## α-cristobalite SiO2(101) with 4.9 single silanols per nm², C atom (in a molecule with no bond to the surface; bonded to H, O and 2 C) of intact adsorbed iPrOH, coverage 0.61 per nm²
r²SCAN ΔSCF on r²SCAN+rVV10 geometries results
remark: not checked against measurements
core-level C 1s binding-energy shift (relative to C bonded to H, O and 2 C in gaseous iPrOH): 0.26 eV
initial-state part of the C 1s shift (relative to C bonded to H, O and 2 C in gaseous iPrOH): 0.96 eV
final-state (screening) part of the C 1s shift (relative to C bonded to H, O and 2 C in gaseous iPrOH): -0.70 eV